{"formula": "As dangling bond (backed by two Ga and one Al) with added NH2 near the interface of Al2O3 on As-terminated GaAs(001)", "case": "within GaAs at 1.0 Å from interface 2, formed by Al2O3 and the lower GaAs(001) surface terminated by arsenic", "xc": "HISS", "remark": "one site in one model; the site was built around H, so may be tight; a lower structure may be missing; the passivant also bonds to other atoms; includes a wider rearrangement of the stack; not checked against measurements", "binding energy (positive if bound) relative to a free NH2 radical (charge +1 before and after) [eV]": 0.18}
{"formula": "clean (0001) surface of β-Si3N4", "case": "C atom (in CH3; bonded to 3 H, and to Si of the surface) of the adsorbed product of the step AlMe2(OiPr) → AlMe(OiPr)* + Me*, adsorbed at an areal density of 0.67/nm²", "xc": "r2SCAN ΔSCF on r2SCAN+rVV10 geometries", "remark": "not checked against measurements; the surface is metastable, as it has a lower form; the product may have lower forms", "core-level C 1s binding-energy shift (relative to C bonded to 3 H and Al in gaseous AlMe2(OiPr)) [eV]": -0.60, "initial-state part of the C 1s shift (relative to C bonded to 3 H and Al in gaseous AlMe2(OiPr)) [eV]": 0.62, "final-state (screening) part of the C 1s shift (relative to C bonded to 3 H and Al in gaseous AlMe2(OiPr)) [eV]": -1.22}
{"formula": "polar orthorhombic hafnia", "sg": "Pca21, No. 29", "case": "complex of Y incorporated on the Hf sublattice and Zr incorporated on the Hf sublattice, charge +1, spin 1, about C1 symmetry, nucleus: Hf with 7 O at 2.05 to 2.21 Å, 4.2 Å from the atom with the most spin", "xc": "r2SCAN on HSE06 geometries", "remark": "the electron may be partly the host's own", "net spin on the atom (in its Voronoi cell) [electrons]": -0.017}
{"formula": "the reaction COH* → OH* + C* on Ir(100)", "xc": "rev-vdW-DF2", "remark": "not checked against measurements", "reaction energy (each species adsorbed separately) [eV]": -0.17}
{"formula": "Ni(CH2CHCH2)2* → Ni(CH2CHCH2)(CH2CHCH)* + H* on Si-terminated NiSi2(111) with 15.6 Si/nm² preadsorbed", "case": "simulation cell of 1.15 nm² in the surface plane", "xc": "harmonic transition-state theory on rev-vdW-DF2", "remark": "this method missed its lab check on clean surfaces' barriers; the surface itself rearranges; the layer rearranges into a higher form than its reference, and a lower one may exist; may be too fast, as any rise to the separated fragments isn't counted", "log10 of the forward rate constant in s⁻¹ (200 °C)": 1.7, "log10 of the forward rate constant in s⁻¹ (300 °C)": 3.7, "log10 of the forward rate constant in s⁻¹ (400 °C)": 5.1, "log10 of the reaction probability per collision from the gas (300 °C)": 0.0}
{"formula": "a-InGaO (In:Ga = 1:1)", "case": "Ga atom (bonded to 4 O; 3.95 Å from the defect) at an O vacancy holding one H (charge -1; as H on metal; the missing O was bonded to 2 In and 1 Ga; nearest metals Ga at 1.9 Å, In at 2.3 Å, In at 2.5 Å, In at 3.6 Å and Ga at 3.7 Å)", "xc": "r²SCAN", "remark": "such values missed their lab check; a learned potential made the glass; it may ionize in a larger cell; metals trap two of the electrons, and in HSE06 such forms are almost never as stable as charge +1", "quadrupole coupling C_Q of ⁷¹Ga [MHz]": -20.5, "field-gradient asymmetry η": 0.56}
{"formula": "Ga3AlP4", "sg": "P-43m, No. 215", "case": "Ca incorporated on the Ga sublattice, ordered compound, μ_i set to the pure elements", "xc": "HSE06", "remark": "not checked against measurements", "formation energy with Fermi level in mid gap [eV]": 0.79, "most stable charge with Fermi level in mid gap [e]": -1, "formation energy with Fermi level at valence band top (charge 0) [eV]": 1.67, "formation energy with Fermi level at valence band top (charge -1) [eV]": 1.94}
{"formula": "non-crystalline SiC hydrogenated to 42 at.% H (cell formula Si40C44H60)", "case": "reaction Si-H + HBr → Si-Br + H2 of one molecule with one Si-H bond, at one 1.5 Å bond picked for a low transition state, with the attacked Si bonded to 1 H and 3 C, and the leaving H to 1 Si, with the molecule beside it, before it reacts", "xc": "r2SCAN+rVV10", "remark": "the glass is a bond-switching model", "Bader charge of the attacked Si [e]": 2.65, "Bader charge of the leaving H [e]": -0.64, "Bader charge of the molecule's Br [e]": -0.25, "Bader charge of the transferred H [e]": 0.19}
{"formula": "amorphous InGaZnO4 (cooled at 270 K/ps)", "case": "Ga atom (bonded to 4 O; 2.97 Å from the defect) at interstitial H (charge -1; as a hydroxyl; nearest metals Zn at 2.3 Å, Zn at 2.4 Å, In at 3.0 Å, Ga at 3.0 Å and In at 3.0 Å)", "xc": "HSE06 on r2SCAN geometries", "remark": "such values missed their lab check; a learned potential made the glass; metals trap two of the electrons, and in HSE06 such forms are almost never as stable as charge +1", "quadrupole coupling C_Q of ⁷¹Ga [MHz]": 16.1}
{"formula": "Si(111), with one H on each top Si atom, then modified (H replaced by I: 2.6 per nm²)", "case": "recoil ejection of I from the surface, kick along the outward normal to the I atom, which has 1 I-Si bond to the surface and is outermost, 1.15 nm² cell at 0 K", "xc": "RPBE on r2SCAN geometries", "remark": "the same calculation in r2SCAN missed its lab check on differences between elements' cohesive energies", "frozen-atom removal energy (to take neutral I far away with every atom frozen) [eV]": 2.76}
{"formula": "SiH3N(CH3)2 adsorbed on Ru/Si-terminated CsCl-type RuSi(110) precovered with 14.4 Si per nm²", "case": "simulation cell of 0.97 nm² in the surface plane", "xc": "r2SCAN+rVV10//rev-vdW-DF2", "remark": "the same calculation in rev-vdW-DF2 missed its lab check on clean surfaces; it may split as it lands; it binds differently on the clean surface", "change in adsorption energy from the clean surface (positive if weaker) [eV]": 1.61}
{"formula": "OH/H-terminated Ge(100)-(2×1) (one of each per dimer, all OH on the same side of the dimer row)", "case": "Zr atom (in C9H17N2Zr; bonded to 2 N and 5 C, and to O of the surface) of the adsorbed product of the step O-H* + ZrCp(NMe2)3 → O-Zr(C5H5)(NMe2)2* + HNMe2, adsorbed at an areal density of 0.78/nm²", "xc": "PBEsol ΔSCF on r2SCAN+rVV10 geometries", "remark": "not checked against measurements; the product may have lower forms; less sure for a transition metal in a compound", "core-level Zr 3d5/2 binding-energy shift (relative to Zr bonded to 3 N and 5 C in gaseous ZrCp(NMe2)3) [eV]": -0.29}
{"formula": "intermediate of the gas-phase ligand exchange Ru(EtCp)(dmpd) + AlCl3 → Ru(EtCp)Cl + Al(dmpd)Cl2", "case": "singlet, with both the old and the new bonds; dmpd: 2,4-dimethylpentadienyl", "xc": "ωB97X-D3(BJ)", "Ru-C distance (bond that the reaction breaks) [Å]": 2.15, "Ru-C Mayer bond order (bond that the reaction breaks)": 2.02, "Al-Cl distance (bond that the reaction breaks) [Å]": 2.23, "Al-Cl Mayer bond order (bond that the reaction breaks)": 0.74, "Ru-Cl distance (bond that the reaction forms) [Å]": 2.45, "Ru-Cl Mayer bond order (bond that the reaction forms)": 0.50}
{"formula": "HF attack on a Si(OH)2F-OSi(OH)3 cluster representing SiO2 with Si–O bond rupture in aqueous medium", "case": "4 added explicit waters, c(etchant) = 1 mol/L, along the associative path", "xc": "ωB97M-V/SMD//B3LYP-D4", "remark": "this method missed its lab check; the change with temperature is unreliable", "Gibbs energy barrier at 80 °C (largest rise from the reactants or any minimum reached first) [kJ/mol]": 52.1, "log10 of the Eyring rate per bond in s⁻¹ (80 °C, 1 mol/L of etchant)": 5.2}
{"formula": "Pt2Si (diplatinum silicide)", "sg": "I4/mmm, No. 139", "case": "cleavage fracture on (110) planes, cleaved between atomic layers 1.39 Å apart, one surface Pt-terminated and the other Si-terminated", "xc": "r²SCAN", "traction (at a rigid opening of 0.15 Å) [GPa]": 19.8, "traction (at a rigid opening of 0.3 Å) [GPa]": 30.3, "traction (at a rigid opening of 0.38 Å) [GPa]": 31.4, "traction (at a rigid opening of 0.45 Å) [GPa]": 31.0, "traction (at a rigid opening of 0.6 Å) [GPa]": 29.1, "traction (at a rigid opening of 0.8 Å) [GPa]": 25.5}
{"formula": "a-InGaO (In:Ga = 3:1)", "case": "O atom (bonded to 3 In and 1 Ga; 3.64 Å from the defect) at interstitial H (charge -1; as H on metal; nearest metals In at 2.0 Å, In at 2.1 Å, In at 2.1 Å, In at 2.4 Å and In at 4.0 Å)", "xc": "HSE06 on r2SCAN geometries", "remark": "such values missed their lab check; a learned potential made the glass; usually not the lowest form at this charge", "quadrupole coupling C_Q of ¹⁷O [MHz]": -2.12}